Computed values

O dangling bond (backed by one Si) with Cl in place of the O near the interface of SiO2 on Si(001), 4.0 Å into the amorphous SiO2 from interface 1
functional: r²SCAN
remark: one site in one model; shallow levels aren't counted
stable charge across the gap of Si: 0.00 e

monoclinic HfO2(010) between Pt(111) electrodes, Hf atom (bonded to 6 O at 2.04 to 2.36 Å and 1 Pt at 2.73 Å; 2.5 Å into the monoclinic HfO2(010) from the electrode's outer plane) in a stack
functional: r2SCAN ΔSCF
remark: atoms' shifts narrowly missed their lab check; one small model of the interface; the oxide's binding energies are probably too high
difference of the Hf 4f binding energy from that of gaseous HfF4 (the solid's counted from the Fermi level, and the gas's from the vacuum level): -9.22 eV

reaction [Mn(NH₃)₅(H₂O)]²⁺ + NH₃ ⇌ [Mn(NH₃)₆]²⁺ + H₂O in aqueous solution
functional: ωB97M-V/SMD//B3LYP-D4 with no outer waters
remark: this method missed its lab check; the method's mean absolute error on like measurements is 8.1 log units
log10 of the binding constant at 25 °C: 1.0
standard Gibbs energy of reaction at 25 °C: -5.9 kJ/mol

gas-phase ion-pair dissociation e⁻ + TeO₂Br₂ → TeO₂Br⁺ (rearranged) + Br⁻ + e⁻
functional: PBE0-D3(BJ)//ωB97X-D3(BJ)
remark: not checked against measurements
thermochemical threshold energy at 0 K: 7.90 eV

Sc3As2 (Pnma), r2SCAN structure, axes b < a < c
functional: r2SCAN + Boltzmann transport with a constant relaxation time
remark: this method missed its lab check on Hall coefficients for a constant mean free path; the mean Hall coefficient's sign depends on the scattering that is assumed; so anisotropic that a polycrystal's value can lie far from the mean
ordinary weak-field Hall coefficient at 295 K (negative if electron-like) (field along a): -1.22 ×10⁻¹⁰ m³/C
ordinary weak-field Hall coefficient at 295 K (negative if electron-like) (field along b): 15.5 ×10⁻¹⁰ m³/C
ordinary weak-field Hall coefficient at 295 K (negative if electron-like) (field along c): -0.376 ×10⁻¹⁰ m³/C
ordinary weak-field Hall coefficient at 295 K (negative if electron-like) (averaged over directions): 4.63 ×10⁻¹⁰ m³/C

Ce impurity replacing Hf at the 180° DW on (010) in the polar o-phase (Pca2_1) of HfO₂, with the tetragonal pattern kept and the polar layers in register, charge 0, defect at (0, 0, 0) of the non-polar parent's cell, one defect per 53 Å² of wall, wall moving with oxygen staying in its cation tetrahedron
functional: PBEsol on r2SCAN+rVV10 geometries
remark: not checked against measurements
barrier for the wall to step through the defect (easier direction): 0.022 eV
barrier for the wall to step through the defect (harder direction): 0.297 eV
highest overall climb for the wall to pass the defect (easier direction): 0.486 eV
highest overall climb for the wall to pass the defect (harder direction): 0.509 eV
barrier for the same area of wall without the defect: 0.234 eV

gas-phase reaction MoCpMe(CO)3 + NH3 → MoCp(NH2)(CO)3 + CH4
functional: r2SCAN-D4//PBE0-D3(BJ)
remark: not checked against measurements; the barrier from the reactants' complex may be much higher
activation enthalpy at 298 K (one step, from separated reactants): 207.6 kJ/mol

gaseous GaCl(NMe2)2, name: chlorobis(dimethylamido)gallium
functional: PBE0-D3(BJ)//ωB97X-D3(BJ)
vertical ionization energy: 7.70 eV

t-HfO₂:Al (P42/nmc) with 6.25% Al on the cation sublattice and 1.56% charge-compensating V_O on the O sublattice, clamped to the polar phase's (111) plane at -3% biaxial strain, in its own lowest orientation, one quasi-random Hf30Al2O63 cell
functional: r2SCAN+rVV10
remark: the tetragonal cell is distorted, and is tetragonal only on average
mean Born effective charge of Al: 3.14 e
mean Born effective charge of Hf: 5.09 e
mean Born effective charge of O: -2.52 e

SiCl on Co(0001), 0.85 nm² cell
functional: rev-vdW-DF2
work function (7.1 per nm²): 5.04 eV
mean Bader charge per adsorbate (7.1 per nm²): 0.36 e
work function (9.4 per nm²): 4.90 eV
mean Bader charge per adsorbate (9.4 per nm²): 0.36 e
work function (10.6 per nm²): 4.97 eV
mean Bader charge per adsorbate (10.6 per nm²): 0.35 e

low-quartz SiO₂ (0001) surface covered with geminal silanols at 9.7 OH groups per nm², etch step (*O)SiF3 + PF5(g) → *OPF4 + SiF4(g) (PF5 breaking the last Si-O back bond; once the site has reacted with 1 HF), 1.44 nm² cell
functional: r2SCAN+rVV10
remark: other bonds change too
zero-point correction to the reaction energy (from the separated reactants to the separated products): -0.01 eV

amorphous Ga-Zn oxide (Ga:Zn = 1:5), O atom (bonded to 1 Ga and 2 Zn; 3.94 Å from the defect) at an O vacancy holding one H (charge +1; as H on metal; the missing O was bonded to 1 Ga and 2 Zn; nearest metals Ga at 1.9 Å, Zn at 2.0 Å, Zn at 2.6 Å, Zn at 2.8 Å and Zn at 2.9 Å)
functional: LAK on r2SCAN geometries
remark: such values missed their lab check; a learned potential made the glass; includes a lasting rearrangement of the glass
quadrupole coupling C_Q of ¹⁷O: 4.48 MHz